DFT results

According to r2SCAN, Cd5Mn2Fe8Ga6S28 (P1) has a total magnetic moment per atom of 0.00 μB per atom.

According to r2SCAN+rVV10, Cu5TeS4 (I4/mmm) has a total magnetic moment per atom of 0.00 μB per atom.